GFN1-xTB (tight binding) run on Pt2TiS2Se4 (P3m1), external pressure of 1.5 GPa (remark: doubtful: it relaxed to a cell whose proportions differ from the given one's by over 8%) finished: density of states within about 0.2 eV of the Fermi level = 1.181 states/eV per atom
AM05 run on bcc V, ε_biax = -1% in the (111) plane finished: density of states within about 0.2 eV of the Fermi level = 1.741 states/eV per atom, mean Fermi velocity = 4.039 10⁵ m/s, energy relative to the unstrained cell = 0.418 meV/atom, mean in-plane stress, positive in tension = -1.190 GPa
DFT-HSE06 run on Ag2Au5Ni (I4/mmm) finished: density of states within about 0.2 eV of the Fermi level = 0.268 states/eV per atom
DFT-HSE06 run on GaSc3 (P63/mmc) finished: density of states within about 0.2 eV of the Fermi level = 0.904 states/eV per atom
DFT-PBEsol run on U2N2Te (I4/mmm), +5.4% shear strain between [100] and [001] finished: density of states within about 0.2 eV of the Fermi level = 1.453 states/eV per atom, spin polarisation near the Fermi level = 97.80 %, largest spin moment on one atom = 1.455 μB, energy relative to the unstrained cell = 6.384 meV/atom, shear stress = 2.075 GPa
MGGAC run on In2AlSe4 (I-4) finished: density of states within about 0.2 eV of the Fermi level = 0.349 states/eV per atom
TM run on In3Ag2Au4 (C2/m) (remark: doubtful: it relaxed to a cell whose proportions differ from the given one's by over 8%) finished: density of states within about 0.2 eV of the Fermi level = 0.299 states/eV per atom
LAK run on CoCuAl2 (I4/mmm), +1% uniaxial strain along [110] finished: density of states within about 0.2 eV of the Fermi level = 0.474 states/eV per atom
DFT-r2SCAN run on cubic VSrO3, shear strain of +2.25% between the [110] and [001] directions finished: density of states within about 0.2 eV of the Fermi level = 0.292 states/eV per atom, spin polarisation near the Fermi level = 92.30 %, largest spin moment on one atom = 0.882 μB, energy relative to the unstrained cell = 2.246 meV/atom, shear stress = 2.834 GPa
revTPSS run on NbTaVN3 (P3m1) finished: density of states within about 0.2 eV of the Fermi level = 0.595 states/eV per atom
TM run on AuPd6Fe (P4/mmm), using the FePd6Ni cell parameters finished: density of states within about 0.2 eV of the Fermi level = 0.873 states/eV per atom, spin polarisation near the Fermi level = -28.70 %, largest spin moment on one atom = 3.247 μB
HISS run on Sn2Au3Co3 (P-4m2) finished: density of states within about 0.2 eV of the Fermi level = 0.247 states/eV per atom, spin polarisation near the Fermi level = -12.13 %, largest spin moment on one atom = 1.951 μB
DFT-HSE06 run on LuAu2 (P6/mmm), +3.6% uniaxial strain along [0001], other dimensions held finished: density of states within about 0.2 eV of the Fermi level = 0.491 states/eV per atom, mean Fermi velocity = 7.239 10⁵ m/s
optB88-vdW run on FeIrPdGa (F-43m) finished: density of states within about 0.2 eV of the Fermi level = 0.917 states/eV per atom, mean Fermi velocity = 2.399 10⁵ m/s, spin polarisation near the Fermi level = -65.81 %, largest spin moment on one atom = 2.945 μB
MS-PBEl run on CoPd5 (R32) finished: density of states within about 0.2 eV of the Fermi level = 1.250 states/eV per atom, spin polarisation near the Fermi level = -72.65 %, largest spin moment on one atom = 2.338 μB
rev-vdW-DF2 run on ReMoTe4 (P-6m2), external pressure of 4 GPa finished: density of states within about 0.2 eV of the Fermi level = 0.639 states/eV per atom
MGGAC run on BSe (P63/mmc) finished: density of states within about 0.2 eV of the Fermi level = 0.165 states/eV per atom, mean Fermi velocity = 11.75 10⁵ m/s
DFT-PBEsol run on Au3Pd2La2 (C2/m), ε_biax = -0.75% in the (010) plane finished: density of states within about 0.2 eV of the Fermi level = 0.436 states/eV per atom, energy relative to the unstrained cell = 0.813 meV/atom, mean in-plane stress, positive in tension = -0.802 GPa
r2SCAN+rVV10 run on MgIrRuFeC (Pmmm) (remark: not the ground state) finished: density of states within about 0.2 eV of the Fermi level = 0.488 states/eV per atom, spin polarisation near the Fermi level = -61.33 %, largest spin moment on one atom = 2.687 μB
WC run on C54 TiGe2 (Fddd) finished: density of states within about 0.2 eV of the Fermi level = 0.368 states/eV per atom
DFT-HSE06 run on PtLaGe2Si (I4mm) finished: density of states within about 0.2 eV of the Fermi level = 0.213 states/eV per atom
vdW-DF3-opt1 run on CuPdTi4 (P4/mmm), using the Zr4PdCu cell parameters finished: density of states within about 0.2 eV of the Fermi level = 0.852 states/eV per atom
DFT-PBEsol run on W3TiHf2C2 (P3m1), ε_biax = +2.25% in the (0001) plane finished: density of states within about 0.2 eV of the Fermi level = 0.980 states/eV per atom, energy relative to the unstrained cell = 16.72 meV/atom, mean in-plane stress, positive in tension = 8.167 GPa
vdW-DF-C09 run on ZnAuY4 (P4/mmm) finished: density of states within about 0.2 eV of the Fermi level = 1.528 states/eV per atom
rSCAN run on GeSnC (P-3m1) finished: density of states within about 0.2 eV of the Fermi level = 0.109 states/eV per atom
vdW-DF run on Co2Sc2Mg3 (C2/m), uniaxial [001] strain of -1.6% finished: density of states within about 0.2 eV of the Fermi level = 0.691 states/eV per atom
DFT-PBEsol run on FeNi2Ga (P4/mmm) finished: density of states within about 0.2 eV of the Fermi level = 0.912 states/eV per atom, mean Fermi velocity = 1.929 10⁵ m/s, spin polarisation near the Fermi level = -77.09 %, largest spin moment on one atom = 2.399 μB, magnetocrystalline anisotropy (positive for an easy axis) = 0.083 meV/atom, magnetocrystalline anisotropy per volume (positive for an easy axis) = 1.175 MJ/m³
DFT-HSE06 run on tetragonal IrTi, shear strain of +1.8% between the [001] and [100] directions finished: density of states within about 0.2 eV of the Fermi level = 0.583 states/eV per atom, mean Fermi velocity = 5.769 10⁵ m/s, energy relative to the unstrained cell = 1.066 meV/atom, shear stress = 1.403 GPa
LDA+U run on Cu4AgU (F-43m) (remark: not the ground state) finished: density of states within about 0.2 eV of the Fermi level = 2.266 states/eV per atom, spin polarisation near the Fermi level = 85.72 %, largest spin moment on one atom = 1.349 μB
DFT-PBEsol run on ordered MnSi0.5Ge0.5 (P21) finished: density of states within about 0.2 eV of the Fermi level = 0.686 states/eV per atom, spin polarisation near the Fermi level = -42.60 %, largest spin moment on one atom = 1.091 μB
BEEF-vdW run on Ga3Te4 (C2/m) finished: density of states within about 0.2 eV of the Fermi level = 0.231 states/eV per atom
DFT-HSE06 run on TaMo2 (Fd-3m), on the lattice of TaCr2 finished: density of states within about 0.2 eV of the Fermi level = 0.821 states/eV per atom, shear modulus (Hill average) = 72.92 GPa, Young's modulus (Hill average) = 209.6 GPa, elastic constant C11 = 620.1 GPa, elastic constant C12 = 521.9 GPa, elastic constant C44 = 95.07 GPa